{"formula": "HfNbSnS6", "sg": "P-31m", "xc": "LDA", "average DOS within approximately ±0.4 eV of the Fermi level [states/eV per atom]": 0.362}
{"formula": "orthorhombic ZnMn₃Ca₄", "sg": "Pmm2, orthorhombic", "case": "pressurized to 4.5 GPa", "xc": "r²SCAN", "average volume per atom [Å³/atom]": 24.2}
{"formula": "Ru3PtAl4", "sg": "Pmmm", "xc": "r²SCAN", "average volume per atom [Å³/atom]": 13.4}
{"formula": "monoclinic CdAg₂SiSTe₃", "sg": "Cm, monoclinic", "case": "Cm configuration, 50% heteroatomic pairs", "xc": "PET-MAD-S 1.6 (machine-learned potential)", "average volume per atom [Å³/atom]": 29.1}
{"formula": "orthorhombic InS", "sg": "Pnnm, orthorhombic", "xc": "r²SCAN", "remark": "doubtful", "imaginary part of the refractive index at 589 nm": 0.033}
{"formula": "H6MnO3F3", "sg": "R3m", "xc": "PET-OMat-S (machine-learned potential)", "frequency of the lowest Γ-point optical mode (negative values denote imaginary frequencies) [cm^-1]": -488.2}
{"formula": "Ca3Bi2", "sg": "R-3c", "xc": "r²SCAN", "calculated minimum direct energy gap [eV]": 1.229}
{"formula": "rhombohedral CoLiSi₂O₆", "sg": "R3, rhombohedral", "xc": "SOGGA", "formation energy from the elements [eV/atom]": -2.22}
{"formula": "CClAs", "sg": "I4mm", "case": "at 1.5 GPa", "xc": "HSE06+D3", "lattice constant a [Å]": 5.053, "c lattice constant [Å]": 6.736, "ρ_calc [g/cc]": 2.364, "average nearest-neighbor distance ⟨dNN⟩ [Å]": 1.627, "average distance from the As site to the atoms in its nearest-neighbour shell [Å]": 1.651}
{"formula": "trigonal Ga₂InTeSe₂", "sg": "P3m1, trigonal", "xc": "HSE06+D3", "calculated bandgap [eV]": 0.99}
{"formula": "tetragonal LuB₂C₂", "sg": "P4/mbm, tetragonal", "case": "in the unit cell of YB₂C₂", "xc": "r²SCAN", "average DOS within approximately ±0.2 eV of the Fermi level [states/eV per atom]": 0.173}
{"formula": "monoclinic ordered Ba₀.₅Sr₀.₅PbTe₂", "sg": "P2/m, monoclinic", "xc": "SOGGA", "direction-averaged hole mass mh (harmonic mean) [m_0]": 0.310, "Voigt–Reuss–Hill shear modulus [GPa]": 20.88, "polycrystalline Young's modulus (Hill) [GPa]": 53.27, "VRH Poisson's ratio": 0.276, "isotropic aggregate VP [km s⁻¹]": 3.183}
{"formula": "triclinic C₇H₇ClN₂S", "sg": "P-1, triclinic", "case": "pressurized to 2 GPa", "xc": "r2SCAN+D3(BJ)", "remark": "doubtful", "direction-averaged hole mass mh (harmonic mean) [m_0]": 2.358}
{"formula": "tetragonal Ga₄ZnNi₃Sr₂", "sg": "P-4m2, tetragonal", "xc": "HSE", "remark": "doubtful: it relaxed to a cell whose proportions differ from the given one's by over 8%", "average volume per atom [Å³/atom]": 18.5}
{"formula": "monoclinic CrCu₂Ag₂Te₄", "sg": "C2/m, monoclinic", "xc": "r²SCAN", "average volume per atom [Å³/atom]": 22.6}
{"formula": "orthorhombic Pd₅Ni₅Ta₂", "sg": "Pmmm, orthorhombic", "xc": "optB88-vdW", "average DOS within approximately ±0.4 eV of the Fermi level [states/eV per atom]": 0.766}
{"formula": "monoclinic ZnBa₂O₂Cl₂", "sg": "C2/m, monoclinic", "xc": "HSE06+BSE", "Eb^exc of the direct-exciton ground state [eV]": 1.465, "excitation energy of the lowest-lying bright excitonic state [eV]": 4.881, "refractive index at 589 nm including excitonic effects": 1.919}
{"formula": "WMoS4", "sg": "Pmmn", "xc": "GFN1-xTB (tight binding)", "remark": "doubtful: it relaxed to a cell whose proportions differ from the given one's by over 8%", "energy difference ΔE with respect to the P-6m2 arrangement having 0% dissimilar-atom pairs [meV per atom]": 4.111}
{"formula": "triclinic Ni₄Pt₇", "sg": "P-1, triclinic", "case": "ε_biax = +2% in the (010) plane, all other strains zero", "xc": "GGA-PBEsol", "total magnetic moment per atom [μB/atom]": 0.46}
{"formula": "C16H10ZnN4O2", "sg": "P-1", "xc": "rVV10", "frequency of the lowest Γ-point optical mode (negative values denote imaginary frequencies) [cm^-1]": -101.1}
{"formula": "orthorhombic KTlS", "sg": "Pnma, orthorhombic", "xc": "MS-PBEl", "direction-averaged hole mass mh (harmonic mean) [m_0]": 1.594}
{"formula": "YAlGeO5", "sg": "Pbam", "xc": "r²SCAN", "calculated minimum direct energy gap [eV]": 4.746}
{"formula": "monoclinic SnMnNa₂O₄", "sg": "P2/m, monoclinic", "case": "FM state", "xc": "HSE", "maximum site-projected spin moment [Bohr magnetons]": 4.566}
{"formula": "α-Zn₃P₂", "sg": "P4₂/nmc, tetragonal", "case": "-2.4% [001] uniaxial strain", "xc": "r²SCAN", "mean transverse normal strain [%]": 0.789}
{"formula": "RuN3O3Br", "sg": "P63mc", "xc": "HSE06+D3", "ρ_calc [g/cc]": 2.936, "average nearest-neighbor distance ⟨dNN⟩ [Å]": 1.404, "lattice constant a [Å]": 7.354, "c lattice constant [Å]": 6.546, "⟨dNN⟩ (Ru site, 3-fold coordination) [Å]": 1.787}
{"formula": "triclinic Zr₂HfS₅Te", "sg": "P1, triclinic", "case": "P1 configuration, 56% heteroatomic pairs", "xc": "PET-OMat-S+D3(BJ) (machine-learned potential)", "average volume per atom [Å³/atom]": 23.3}
{"formula": "monoclinic Au₂Ag₅", "sg": "C2/m, monoclinic", "xc": "GGA-PBEsol", "average DOS within approximately ±0.2 eV of the Fermi level [states/eV per atom]": 0.270}
{"formula": "HfPdNiAl", "sg": "P-6m2", "xc": "HSE", "remark": "doubtful: it includes the strain energy of another functional's geometry", "formation energy from the elements [eV/atom]": -0.80}
{"formula": "orthorhombic Al₂CoRu₂Nb", "sg": "Pmma, orthorhombic", "xc": "SevenNet-0 (machine-learned potential)", "formation energy from the elements [eV/atom]": -0.56}
{"formula": "tetragonal SnRbTe₂", "sg": "I4/mcm, tetragonal", "xc": "HSE", "remark": "doubtful: it includes the strain energy of another functional's geometry", "formation energy from the elements [eV/atom]": -0.60}
{"formula": "tetragonal Co₅Ru₄", "sg": "I4/mmm, tetragonal", "xc": "GGA-PBEsol", "total magnetic moment per atom [μB/atom]": 0.12}
{"formula": "tetragonal Mo₅Ta₂", "sg": "I4/mmm, tetragonal", "xc": "PBEsol+DMFT", "largest local d moment surviving at long times in the paramagnet [Bohr magnetons]": 0.070, "maximum instantaneous local moment of a d shell [Bohr magnetons]": 1.751, "mass enhancement m*/m": 1.072}